We ran optB88-vdW//r²SCAN+rVV10 on the reaction O-H* + MoCp2H2 → O-MoH(C5H5)2* + H2 (MoCp2H2 = bis(cyclopentadienyl)dihydridomolybdenum) at a full inhibitor layer of bis(dimethylamino)dimethylsilane (bound by SiMe2(NMe2)2 + H* → SiC4H12N* + C2H7N; 2.1 per nm²) on amorphous SiO2 film surface with an areal OH density of 4.1/nm² (1.45 nm² cell) (remark: not checked against measurements; a spectator ligand has slipped on or left its metal; an unconfirmed saddle; one patch of a glass that a learned potential made; the slab has a lower form) and found that its TS energy relative to separated reactants is 1.88 eV, its activation energy from the adsorbed state is 2.97 eV and its transition-state destabilization by the inhibitor (positive if raised), inhibited minus uninhibited surface at their respective best sites is 2.06 eV.